GGA-PBEsol run on TiMoMn4 (F-43m), neutral Ti-site vacancy (V_Ti), 24-atom supercell, elemental reference states finished: ΔE_f = 3.89 eV
vdW-DF-cx run on TlCl2Br (Cm) (remark: doubtful) finished: harmonic mean of the directional hole effective masses = 3.247 mₑ
HSEsol run on (110) YSc2Al surface (P4mm), t_film = 9.4 Å (remark: doubtful: it includes the strain energy of another functional's geometry) finished: E_surf = 1.14 J/m²
r²SCAN run on AlB4N5 (I-4), Pb atom occupying an Al lattice site (Pb_Al), substitution level 1/4 finished: lattice parameter a = 6.017 Å, c lattice constant = 3.858 Å, average distance from the impurity site to the 4 nearest atoms = 2.099 Å, relative change in volume per atom = 4.194 %